First-principles data

H-covered Ge(110) with one adatom bound to each topmost Ge, etch step Cl2(g) → Cl (on a further Ge) + Cl (on the site's own Ge and its neighbour Ge), with the surface's Ge-Ge and Ge-Ge (the named bond) parted (the first reaction of Cl2 near the Ge-Ge chain bond of (*Ge)(*GeH)2GeCl), cell area 1.36 nm² | r²SCAN+rVV10 (remark: this method missed its lab check on barriers; another bond may react more easily) | activation energy from the adsorbed state 0.61 eV | energy of the transition state with respect to the infinitely separated reactants 0.33 eV | reverse activation energy 1.07 eV | overall forward barrier (maximum energy rise between any two states in reaction order) 0.61 eV
bare Ru(0001), band of the rock of CH3 bonded to three Ru (the lower in wavenumber of 2 such; one mode per cell) at the reacting site before the step Me* + H* → CH4 (earlier: CH4 dissociates at a bond to H), 1.0 nm² cell | r²SCAN+rVV10 (remark: not checked against measurements) | out-of-plane IR intensity per cell 0.0 km/mol
Al(CH3)2Cl adsorbed on Al/Ni-terminated NiAl(110) precovered with 3.2 PF3 per nm², 0.94 nm² cell | rev-vdW-DF2 (remark: it may split as it lands) | shortest Al–Ni bond length between adsorbate and surface 2.55 Å | shortest Cl–Al bond length between adsorbate and surface 2.41 Å | longest aluminum-carbon bond length in the adsorbate 1.97 Å | Al-Cl bond length of the adsorbed species 2.39 Å
AlOs (space group Pm-3m, #221), Na incorporated on the Al sublattice | DFT (r2SCAN) (remark: not checked against measurements) | dissolution energy of Na with elemental bulk Na and Al as reference states 4.92 eV